First-principles data

ωB97M-V/SMD//B3LYP-D4 predicts that the oxidative attack of H2O2 together with NH3 on the Si–Si bond of the silicon model cluster Si(SiH3)2F-SiH3 in water (3 more explicit waters, c(etchant) = 1 mol/L, etchant preassembled, oxidation in multiple steps) (remark: this method missed its lab check) has an electronic energy of the reactant complex relative to the isolated reactants of -34.1 kJ mol⁻¹, an E_elec rel. to isolated reactants (TS1, Si-O formation/H transfer) of -32.7 kJ mol⁻¹, an electronic energy ΔE of the addition intermediate referenced to the free reactants of -66.7 kJ mol⁻¹, a ΔEel of the second saddle point vs. separated reactants, Si-O forms, Si-Si breaks, O-O breaks and H transfer of -31.8 kJ mol⁻¹ and an electronic energy of the exit-channel complex relative to the separated-reactant asymptote of -578.2 kJ mol⁻¹.
DD-PBE0 on HSE06 geometries predicts that Mg at the Al position complexed with Zn at the Al position in w-AlN (charge 0, spin 1, about Cs symmetry, nucleus: Al with 4 N at 1.88 to 1.89 Å, 1.88 Å from the atom with the most spin, mean of 2 alike) has a ²⁷Al quadrupolar coupling constant of 2.72 MHz and a Voronoi spin population of the atom of -0.002 electrons.
HSE06-D3(BJ)//r2SCAN+rVV10 predicts that the reaction Fe* + 3 HCOOH(g) → Fe vacancy holding 3 H + Fe(HCOO)3(g) at a top Fe atom (originally bonded to 5 O) on bare α-Fe2O3(01-12) (1.35 nm² cell) (remark: r2SCAN+rVV10 missed its lab check on which materials etch; the last uptake includes an O atom's return to its site) has an overall reaction energy per atom removed of -0.88 eV.
r2SCAN predicts that S on O's site next to S on O's site in beta-Ga2O3 [C2/m] (charge +2, on the O site with 3 Ga at 1.84 to 1.94 Å) (remark: such values missed their lab check) has an initial-state O 1s core-level binding energy shift relative to the pristine crystal, averaged over 2 atoms at 2.8 Å from the defect center (lower value of 2 inequivalent site types at that distance) of 0.53 eV, a mean O 1s BE shift vs. defect-free bulk in the initial-state approximation (2 atoms 2.8 Å from the defect centre, higher-valued of 2 groups at this distance) of 0.76 eV, an average change in oxygen 1s binding energy from its perfect-crystal value for 2 atoms 3.4 Å from the defect center (initial-state approximation) of 0.66 eV and an average change in oxygen 1s binding energy from its perfect-crystal value for 2 atoms 3.7 Å from the defect center (initial-state approximation) of 0.93 eV.
RPBE//rev-vdW-DF2 predicts that HCN(ads) → CH(ads) + N(ads) on NbSi2(10-12) (Si termination, Cl precoverage 3.9 nm⁻²) (slab area 1.53 × 10⁻¹⁴ cm² per cell) (remark: not checked against measurements) has a reaction energy for separately adsorbed reactants and products of -0.86 eV.
RPBE at r2SCAN's lattice predicts that Al at the La position complexed with Al at the La position in hexagonal La2O3 [P-3m1] (charge 0, Ci but nearly C2h symmetry, local vibrational mode: the highest of 7) (remark: its lab check passed, but had no case like this) has a mode frequency (harmonic) of 707 1/cm.
r2SCAN predicts that a Zn atom (bonded to 5 O; 2.75 Å from the defect) at an O vacancy with one H 2.4 Å away (charge -1; as H on metal; the missing O was bonded to 1 In and 2 Zn; the metals nearest to the vacant site are Zn at 1.5 Å, Zn at 1.6 Å, In at 2.4 Å, Zn at 2.8 Å and Zn at 2.9 Å) in amorphous In-Ga-Zn-O (In:Ga:Zn = 5:1:6) (remark: not checked against measurements; a learned potential made the glass; it may ionize in a larger cell; metals trap two of the electrons, and in HSE06 such forms are almost never as stable as charge +1; without the cell's charged background, about 0.2 eV higher per unit of positive charge; with the core hole its sign may differ) has an initial-state Zn 1s core-level binding energy shift relative to the Zn average in the defect-free film of 0.11 eV and an initial-state Zn 1s core-level binding energy shift relative to the same atom in the defect-free structure of 0.02 eV.
HSE06 predicts that N on O's site with added H near the interface of amorphous Al2O3 on β-Ga2O3(-201) (3.3 Å deep, β-Ga2O3 side of interface 1) (remark: one site in one model; the passivant doesn't stay bonded at the defect; this method missed its lab check) has an isotropic 14N hyperfine splitting constant of the atom bearing the most spin density, in the +3 charge state of 34.7 MHz.
HSE06 on r2SCAN+rVV10 geometries predicts that rock salt Al0.67Sc0.33N with As on 4.17% of the anion sites (stress-free, one quasi-random Al32Sc16N46As2 cell) (remark: this method missed its lab check) has a theoretical VBM–CBM gap (counting any defect levels) of 1.46 eV.
HSE06 gives Al at the Si position complexed with Y at the Hf position in hafnon (HfSiO4) (charge -1, spin 1/2, about Cs symmetry, nucleus: Si with 4 O at 1.62 to 1.63 Å, 3.49 Å from the atom with the most spin, mean of 2 alike) (remark: the isotropic part lacks core polarization) a ²⁹Si A-tensor principal component of least magnitude of 0.54 MHz, a ²⁹Si A-tensor principal component of second-largest magnitude of 1.50 MHz and a ²⁹Si HF tensor principal value Aii (largest in magnitude) of 1.59 MHz.
r2SCAN gives an In atom (bonded to 5 O; 2.96 Å from the defect) at an O vacancy holding one H (charge +1; as H on metal; the missing O was bonded to 1 In, 1 Ga and 1 Zn; nearest metals Zn at 1.9 Å, In at 2.2 Å, In at 3.0 Å, Zn at 3.1 Å and Zn at 3.1 Å) in amorphous In-Ga-Zn oxide (In:Ga:Zn = 2:1:3) (remark: such values missed their lab check, which had only other elements; a learned potential made the glass; includes a lasting rearrangement of the glass) a C_Q (e²qQ/h) of ¹¹⁵In of 241 MHz and a ηQ of 0.67.
r2SCAN gives a Zn atom (bonded to 4 O; 3.47 Å from the defect) at interstitial H (charge +1; as a hydroxyl; nearest metals Zn at 2.4 Å, Zn at 2.5 Å, Ga at 2.6 Å, Zn at 2.7 Å and Ga at 3.4 Å) in a-GaZnO (Ga:Zn = 1:2) (remark: such values missed their lab check; a learned potential made the glass; includes a lasting rearrangement of the glass) a ⁶⁷Zn quadrupolar coupling constant C_Q of 18.4 MHz and a ηQ of 0.67.